Task: estimate the DFT-r2SCAN result for NbSi3C2Ge2 (Cmm2).
Answer: calculated band gap E_g 0.00 eV

Task: estimate the HSE06@PBE result for Cs2CdSe2O6 (R-3m) (ε_biax = -0.75% in the (10-10) plane).
Answer: calculated band gap E_g 5.56 eV